DFT results

HSE06 ΔSCF on r²SCAN+rVV10 geometries predicts that a surface N atom (bonded to 3 Si; 2.0 Å below the adsorbate-free surface's top heavy atom) beside reacted acetylacetone (enol) (split into C5H7O2 (on Si) and H (on N)) on pristine (10-10) facet of β-phase Si3N4 (surface coverage 0.76 nm⁻²) (remark: its lab check passed, but had no case like this; other products may be lower) has a N 1s BE (vs. E_vac of the adsorbate-free surface, one-point calibration to experiment) of 403.20 eV and a N 1s BE shift from the substrate signal of -0.39 eV.